crystal & symmetry & case & method & remark & result \\
\hline
Sn2CSi5 & Cmm2 & -2% uniaxial strain along [100] & WC & doubtful & strain energy per atom 2.499 meV/atom \\
Co3Cu4Pt & P3m1 & +1.6% biaxial strain in the (0001) plane & MACE-MPA-0 (machine-learned potential) & - & strain energy per atom 6.569 meV/atom; half-trace of the in-plane stress tensor (compression negative) 5.134 GPa \\
NiPtGeSi & Pmn2₁ & +1.5% uniaxial strain parallel to [010] & MACE-MPA-0 (machine-learned potential) & - & strain energy per atom 1.013 meV/atom; uniaxial stress (tension positive) 1.458 GPa \\
lithium orthogermanate & P1̄ & +2% isotropic strain within the (001) plane & rigid-ion Morse (force field) & - & strain energy per atom 3.089 meV/atom; half-trace of the in-plane stress tensor (compression negative) 2.430 GPa \\
SnZnSeTe & Pm & -3% biaxial strain in the (001) plane & PBEsol & - & strain energy per atom 9.908 meV/atom; half-trace of the in-plane stress tensor (compression negative) -0.542 GPa \\
CdZn3S2Se2 & P3m1 & -1.2% biaxial strain in the (0001) plane & Stillinger-Weber (force field) & - & strain energy per atom 2.685 meV/atom; half-trace of the in-plane stress tensor (compression negative) -1.615 GPa \\
thiospinel Ti₂CuS₄ & - & +1% isotropic strain within the (001) plane & PBE & - & strain energy per atom 1.364 meV/atom; half-trace of the in-plane stress tensor (compression negative) 1.260 GPa \\
Hf₂Si₂SO₇ & Cm & under +1.8% shear between [100] and [010] & r²SCAN & - & strain energy per atom 0.680 meV/atom; τ 0.992 GPa \\